| formula | symmetry | system | method | remark | electron effective mass [m₀] |
|---|---|---|---|---|---|
| monoclinic ordered Hf0.75Zr0.25S1.25Se0.75 | Cm, monoclinic | (100) in-plane biaxial strain of +0.5% | r²SCAN+D3(BJ) | - | 0.60 |
| HfGeSi2O8 | I-4m2 | -2% biaxial strain in the (001) plane | LAK | - | 0.42 |
| trigonal ordered CuGa0.5Al0.5O2 | P-3m1, trigonal | - | DFT-PBEsol | - | 0.54 |
| cubic perovskite calcium hafnate | Pm-3m, cubic | under an applied pressure of 3 GPa | DFT-PBE | - | 0.52 |
| monoclinic ordered ZnS0.5Se0.5 | Cm, monoclinic | - | DFT-r2SCAN | - | 0.16 |
| trigonal Cs5RbF6 | P-3m1, trigonal | - | DFT-PBEsol | - | 0.41 |
| tetragonal ordered BaZr0.5Hf0.5O3 | P4/mmm, tetragonal | fixed Ba2ZrTiO6 cell | DFT-PBE | - | 0.47 |
| BiSbTe3 | - | sheet, strained -1% along both in-plane axes | DFT-PBE | - | 0.10 |
| LaLuO3 | P3m1 | - | DFT-PBEsol | doubtful | 1.40 |
| monoclinic ordered Sc0.25Al0.75N | Cm, monoclinic | - | DFT-r2SCAN | doubtful | 0.35 |
| rhombohedral PbCdSe2 | R3m, rhombohedral | - | rev-vdW-DF2 | doubtful | 0.26 |
| trigonal YScGa2O6 | P-3m1, trigonal | (10-10) in-plane biaxial strain of +1.5% | DFT-PBEsol | - | 0.35 |
| monoclinic ZrTi2O6 | C2, monoclinic | (100) in-plane biaxial strain of -0.75% | DFT (LDA) | - | 1.25 |
| monoclinic ordered W0.5Mo0.5S0.25Se1.75 | Cm, monoclinic | - | GFN1-xTB (tight binding) | doubtful | 0.82 |
| tetragonal ordered Cs0.5Rb0.5F | P4/mmm, tetragonal | - | r²SCAN+D3(BJ) | - | 0.45 |
| orthorhombic ordered W0.5Mo0.5O3 | Amm2, orthorhombic | - | DFT (LDA) | doubtful | 0.36 |
| hexagonal NaScF4 (sodium scandium tetrafluoride) | P-6, hexagonal | (11-20)-plane biaxial strain: +2%, cell clamped out of plane | DFT-PBEsol | doubtful | 6.81 |
| tetragonal ordered GaP0.2As0.8 | I-4, tetragonal | - | PBE+D3(BJ) | - | 0.03 |
| Sr3GeS | P3m1 | on the lattice of Sr3GeSe | DFT-PBEsol | - | 0.19 |
| CdGa2O4 | R3m | +4.5% shear strain between [1-100] and [0001] | DFT-PBE | - | 0.21 |
| hexagonal ordered W0.5Mo0.5S2 | P-6m2, hexagonal | [11-20] axis strained uniaxially by +2% | DFT-PBE | doubtful | 0.59 |
| orthorhombic HfSi3O8 | C222, orthorhombic | - | PBEsol+U | - | 2.01 |
| trigonal Pb3Zn3TeS2Se3 | P31m, trigonal | - | DFT-PBE | - | 0.50 |
| monoclinic ordered In0.5Ga1.5O3 | Cm, monoclinic | (001)-plane biaxial strain: +4.5%, cell clamped out of plane | DFT-PBE | - | 0.17 |